Simulation summary

- monoclinic Sr2AsI2 [C2/m]: r²SCAN+rVV10 net magnetic moment μ 0.0 μ_B/atom